Within r2SCAN shifted to the HSE06 gap, Ca1 O3 Sn1 (Cmcm, orthorhombic) is found to have a direct absorption onset at α = 1 μm⁻¹ of 4.41 eV, a calculated optical absorption onset relative to E_g of 0.08 eV, a direct absorption onset at α = 10 μm⁻¹ of 5.31 eV, an absorption coefficient at 589 nm from direct transitions of 0.00 per μm and a theoretical maximum power conversion efficiency of a 0.5 μm thick solar cell from direct absorption of 0.0 %. K6 O4 Zn1 (P63mc, hexagonal) was studied in r2SCAN shifted to the HSE06 gap, where its direct absorption onset at α = 1 μm⁻¹ equals 3.08 eV, its calculated optical absorption onset relative to E_g equals 0.05 eV, its direct absorption onset at α = 10 μm⁻¹ equals 3.62 eV, its absorption coefficient at 589 nm from direct transitions equals 0.00 per μm and its theoretical maximum power conversion efficiency of a 0.5 μm thick solar cell from direct absorption equals 3.7 %. Eu1 Na1 O9 P3 (P-1, triclinic) was studied in r2SCAN shifted to the HSE06 gap, where its direct absorption onset at α = 1 μm⁻¹ equals 4.48 eV, its calculated optical absorption onset relative to E_g equals 1.49 eV, its direct absorption onset at α = 10 μm⁻¹ equals 10.20 eV, its absorption coefficient at 589 nm from direct transitions equals 0.00 per μm and its theoretical maximum power conversion efficiency of a 0.5 μm thick solar cell from direct absorption equals 0.4 %. B4 F2 O11 Pr4 (C2/c, monoclinic) was studied in r2SCAN shifted to the HSE06 gap (remark: 4f levels left out), where its direct absorption onset at α = 1 μm⁻¹ equals 6.88 eV, its calculated optical absorption onset relative to E_g equals 0.11 eV, its direct absorption onset at α = 10 μm⁻¹ equals 7.41 eV, its absorption coefficient at 589 nm from direct transitions equals 0.00 per μm and its theoretical maximum power conversion efficiency of a 0.5 μm thick solar cell from direct absorption equals 0.0 %. Within r2SCAN shifted to the HSE06 gap, Bi2 Ca1 F4 S2 (I4/mmm, tetragonal) is found to have a direct absorption onset at α = 1 μm⁻¹ of 3.07 eV, a calculated optical absorption onset relative to E_g of 0.24 eV, a direct absorption onset at α = 10 μm⁻¹ of 3.29 eV, an absorption coefficient at 589 nm from direct transitions of 0.00 per μm and a theoretical maximum power conversion efficiency of a 0.5 μm thick solar cell from direct absorption of 3.5 %. Cs2Cd3Br8 (C2/m) was studied in r2SCAN+rVV10 shifted to the HSE06 gap, where its direct absorption onset at α = 1 μm⁻¹ equals 4.38 eV, its calculated optical absorption onset relative to E_g equals 0.24 eV, its direct absorption onset at α = 10 μm⁻¹ equals 5.24 eV, its absorption coefficient at 589 nm from direct transitions equals 0.00 per μm and its theoretical maximum power conversion efficiency of a 0.5 μm thick solar cell from direct absorption equals 0.0 %. La2SiO4I2 (P-1) was studied in r2SCAN+rVV10 shifted to the HSE06 gap, where its direct absorption onset at α = 1 μm⁻¹ equals 4.66 eV, its calculated optical absorption onset relative to E_g equals 0.11 eV, its direct absorption onset at α = 10 μm⁻¹ equals 4.79 eV, its absorption coefficient at 589 nm from direct transitions equals 0.00 per μm and its theoretical maximum power conversion efficiency of a 0.5 μm thick solar cell from direct absorption equals 0.0 %. Within r2SCAN shifted to the HSE06 gap, C1 Cs2 O3 (P21/c, monoclinic) is found to have a direct absorption onset at α = 1 μm⁻¹ of 6.47 eV, a calculated optical absorption onset relative to E_g of 1.39 eV, a direct absorption onset at α = 10 μm⁻¹ of 7.35 eV, an absorption coefficient at 589 nm from direct transitions of 0.00 per μm and a theoretical maximum power conversion efficiency of a 0.5 μm thick solar cell from direct absorption of 0.0 %. Within r2SCAN+rVV10 shifted to the HSE06 gap, C8H12F6N3P (P-1) is found to have a direct absorption onset at α = 1 μm⁻¹ of 6.12 eV, a calculated optical absorption onset relative to E_g of 0.02 eV, a direct absorption onset at α = 10 μm⁻¹ of 6.13 eV, an absorption coefficient at 589 nm from direct transitions of 0.00 per μm and a theoretical maximum power conversion efficiency of a 0.5 μm thick solar cell from direct absorption of 0.0 %. H8 O8 Sn1 Sr2 (P21/c, monoclinic) was studied in r2SCAN+rVV10 shifted to the HSE06 gap, where its direct absorption onset at α = 1 μm⁻¹ equals 6.06 eV, its calculated optical absorption onset relative to E_g equals 0.31 eV, its direct absorption onset at α = 10 μm⁻¹ equals 6.85 eV, its absorption coefficient at 589 nm from direct transitions equals 0.00 per μm and its theoretical maximum power conversion efficiency of a 0.5 μm thick solar cell from direct absorption equals 0.0 %. K2TlUCl6 (C2/m) was studied in r2SCAN+U shifted to the HSE06 gap, where its direct absorption onset at α = 1 μm⁻¹ equals 3.02 eV, its calculated optical absorption onset relative to E_g equals 0.09 eV, its direct absorption onset at α = 10 μm⁻¹ equals 3.57 eV, its absorption coefficient at 589 nm from direct transitions equals 0.00 per μm and its theoretical maximum power conversion efficiency of a 0.5 μm thick solar cell from direct absorption equals 4.4 %. lisitsynite (KSi2BO6) was studied in r2SCAN shifted to the HSE06 gap, where its direct absorption onset at α = 1 μm⁻¹ equals 8.42 eV, its calculated optical absorption onset relative to E_g equals 1.07 eV, its direct absorption onset at α = 10 μm⁻¹ equals 9.24 eV, its absorption coefficient at 589 nm from direct transitions equals 0.00 per μm and its theoretical maximum power conversion efficiency of a 0.5 μm thick solar cell from direct absorption equals 0.0 %.